Computed values

- GeSe in the amorphous state, reaction Ge-Ge + H2 → Ge-H + H-Ge of one molecule with one Ge-Ge bond, one typical site, d(Ge–Ge) = 2.55 Å, attacked Ge bound to 2 Se + 2 Ge, leaving Ge to 3 Se + 1 Ge, ∠(attacked–leaving–neighbor) = 105°, 115°, 132°: r2SCAN+rVV10 (remark: a learned potential made the glass) calculated gap of the cell at Γ (before the molecule comes) 0.94 eV, calculated gap of the cell at Γ (with the molecule beside it, before it reacts) 0.94 eV, calculated gap of the cell at Γ (in the product) 0.84 eV